With OFR2, we obtain for GaNiPt₄ [No. 65] a net moment of 0.19 μB/atom.